* Mg<sub>3</sub>TiCo<sub>2</sub>Rh<sub>2</sub> in P-4m2, #115: SCAN (remark: doubtful: it includes the strain energy of another functional's geometry) energy relative to the composition-weighted average of Mg<sub>3</sub>TiRh<sub>4</sub> and Mg<sub>3</sub>TiCo<sub>4</sub> in their P4/mmm forms -1.633 meV atom⁻¹